With DFT-r2SCAN, we obtain for diffusion of the interstitial O along the coincidence interface of tetragonal WSi2(110) with Si-terminated 3C-SiC(111) (4:9 heterointerface supercell, azimuthal angle 0.2°, misfit strain of -1.7% and -2.5% accommodated in SiC) (remark: this method missed its lab check; an idealized interface) a ΔE_seg (reference: same defect in bulk WSi₂, negative = segregation favored) of -4.72 eV.